DFT results

Compound & System & Functional & Remark & Solute-induced increase in specific grain boundary resistance [fΩ m²] & Specific resistance [fΩ m²] & Mean electron reflection probability [%] & Landauer conductance divided by cross-sectional area [×10¹⁵ S/m²] \\
\hline
Σ3 (111)[11̄0] symmetric tilt grain boundary of CsCl-structured NiAl with substitutional S on Ni sites & 7.04 solute atoms/nm² & LAK + Landauer transport & the same calculation in r2SCAN missed its lab check on pure metals' clean boundaries; the solute changed the boundary's structure; the solute may have parted the grains; may not be converged & 5.84 & 6.56 & 87.6 & 0.1336 \\
Mg-decorated Σ5 (310)[001] symmetric tilt grain boundary in bcc Mo & Mo-site substitution, solute areal density 1.27 nm⁻² & PBEsol + Landauer transport & the same calculation in r2SCAN missed its lab check on pure metals' clean boundaries; may not be converged & 0.179 & 0.816 & 50.8 & 0.6226 \\
B_i at the Σ3 (112)[11̄0] STGB in CsCl-type RuAl & 2.29 solute atoms/nm² & r2SCAN + Landauer transport & this method missed its lab check on pure metals' clean boundaries; may not be converged & 0.131 & 0.786 & 51.8 & 0.6589 \\
W solute at the (101̄2)[12̄10] STGB in hcp Ru & Ru-site substitution, solute areal density 5.84 nm⁻² & LAK + Landauer transport & the same calculation in r2SCAN missed its lab check on pure metals' clean boundaries; may not be converged & 0.009 & 0.560 & 49.4 & 0.8833 \\
Al at the Σ11 (332)[11̄0] symmetric tilt grain boundary in fcc Cu & Cu-site substitution, solute areal density 3.34 nm⁻² & LAK + Landauer transport & the same calculation in r2SCAN missed its lab check on pure metals' clean boundaries; may not be converged & 0.038 & 0.224 & 20.1 & 0.8956 \\
fcc Rh Σ3(112)[11̄0] symmetric tilt GB with Al solute & Rh-site substitution, solute areal density 5.65 nm⁻² & LAK + Landauer transport & the same calculation in r2SCAN missed its lab check on pure metals' clean boundaries; may not be converged & 0.234 & 0.582 & 57.6 & 0.9901 \\